DFT results

* hexagonal Nb₃AsTe₃ [P6₃/m], Se_Te defect, 1 in every 18 substituted: HSE near-Fermi-level density of states (DOS, window half-width ≈ 0.4 eV) 0.289 states/eV per atom
* monoclinic Ag₅CuAl₄ [Pm], neutral V_Ag defect (site 3 of 5), 40-atom host supercell: r²SCAN near-Fermi-level density of states (DOS, window half-width ≈ 0.4 eV) 0.242 states/eV per atom
* monoclinic MnPdPt₄ [C2/m]: BLYP (remark: not the ground state) near-Fermi-level density of states (DOS, window half-width ≈ 0.4 eV) 1.170 states/eV per atom, degree of spin polarisation around E_F 19.70 %, maximum spin magnetic moment on a single atom 3.687 μ_B
* Co2AlSi [Fm-3m], Ga substituting for Si, 1 in 8: optPBE-vdW near-Fermi-level density of states (DOS, window half-width ≈ 0.4 eV) 0.482 states/eV per atom, degree of spin polarisation around E_F 22.36 %, net magnetic moment of the simulation cell (spin only) 8.256 μ_B, maximum spin magnetic moment on a single atom 0.555 μ_B
* monoclinic ZrTiTe₄ [P2/m], Li_Ti defect, 1 in every 4 substituted: r2SCAN+rVV10 near-Fermi-level density of states (DOS, window half-width ≈ 0.4 eV) 0.385 states/eV per atom
* CaIr2Al9 [P6/mmm], Cu substituting for Ir, 16.7% Cu: r2SCAN+D3(BJ)-ATM near-Fermi-level density of states (DOS, window half-width ≈ 0.4 eV) 0.236 states/eV per atom
* trigonal Au₇Cu₂ [P3̄1m]: r²SCAN near-Fermi-level density of states (DOS, window half-width ≈ 0.4 eV) 0.266 states/eV per atom
* monoclinic CaIrO₄ [C2/c]: vdW-DF-C09 near-Fermi-level density of states (DOS, window half-width ≈ 0.4 eV) 0.583 states/eV per atom, degree of spin polarisation around E_F 39.84 %, maximum spin magnetic moment on a single atom 0.438 μ_B
* Hf2Te [C2/m]: GGA-PBEsol near-Fermi-level density of states (DOS, window half-width ≈ 0.4 eV) 0.746 states/eV per atom
* monoclinic Zr₁₅C₁₀N₂O₃ [Cm], short dopant–dopant distance: r²SCAN near-Fermi-level density of states (DOS, window half-width ≈ 0.4 eV) 0.280 states/eV per atom
* orthorhombic MgCu₂O₄ [Imma], neutral V_O defect (next to 3 Cu and 1 Mg), 28-atom host supercell: GGA-PBEsol near-Fermi-level density of states (DOS, window half-width ≈ 0.4 eV) 0.658 states/eV per atom, degree of spin polarisation around E_F -14.33 %, net magnetic moment of the simulation cell (spin only) 2.418 μ_B, maximum spin magnetic moment on a single atom 0.538 μ_B
* rhombohedral Hf₅Ti₂C₃N₄ [R3m], Zr_Hf defect (site 5 of 5), x_Zr = 6.67%: HSE near-Fermi-level density of states (DOS, window half-width ≈ 0.4 eV) 0.204 states/eV per atom
* trigonal Ba₃ScSn₂O₉ [P3̄m1], C_O defect (next to 2 Sn), 1 in every 18 substituted: HSE near-Fermi-level density of states (DOS, window half-width ≈ 0.4 eV) 0.003 states/eV per atom
* Hf2ZrRhAu2Al3 [Amm2], neutral H interstitial, 36-atom cell: r²SCAN near-Fermi-level density of states (DOS, window half-width ≈ 0.4 eV) 0.437 states/eV per atom
* V2Pt9Ga [P4/mmm], Ni substituting for Pt (site 1 of 4), 11.1% Ni: GGA-PBEsol near-Fermi-level density of states (DOS, window half-width ≈ 0.4 eV) 0.913 states/eV per atom, degree of spin polarisation around E_F 46.99 %, net magnetic moment of the simulation cell (spin only) 1.737 μ_B, maximum spin magnetic moment on a single atom 1.090 μ_B
* cubic Ta₃Co [Pm3̄n]: PBEsol+SOC near-Fermi-level density of states (DOS, window half-width ≈ 0.4 eV) 0.782 states/eV per atom
* rhombohedral Y₂Hf₃Zn₂ [R3m]: HSE near-Fermi-level density of states (DOS, window half-width ≈ 0.4 eV) 0.523 states/eV per atom
* hexagonal TiCuAl [P6̄m2], neutral Cu_Al defect, 36-atom host supercell: HSE near-Fermi-level density of states (DOS, window half-width ≈ 0.4 eV) 0.578 states/eV per atom
* tetragonal Nb₅Te₄ [I4/m]: r²SCAN near-Fermi-level density of states (DOS, window half-width ≈ 0.4 eV) 0.610 states/eV per atom
* monoclinic Sr₃Au₉Ag₂ [C2/m], Ga_Au defect (8-fold site), 1 in every 18 substituted: WC near-Fermi-level density of states (DOS, window half-width ≈ 0.4 eV) 0.317 states/eV per atom
* Ta2Nb3Ru5 [P2/m], neutral Ta vacancy, 30-atom cell: r²SCAN near-Fermi-level density of states (DOS, window half-width ≈ 0.4 eV) 0.656 states/eV per atom
* tetragonal Ca₂MgPt₄Si₃ [P4̄m2]: MS-B86bl near-Fermi-level density of states (DOS, window half-width ≈ 0.4 eV) 0.495 states/eV per atom
* monoclinic Y₃Cu₄Si₄ [C2/m]: r²SCAN near-Fermi-level density of states (DOS, window half-width ≈ 0.4 eV) 0.223 states/eV per atom
* TaMoS3Te [P2/m], W substituting for Mo, 1 in 4: HSE06+D3(BJ) (remark: doubtful: the cells may differ in a second way, such as a distortion that only some of them made, so their differences needn't come from the stated change) near-Fermi-level density of states (DOS, window half-width ≈ 0.4 eV) 0.267 states/eV per atom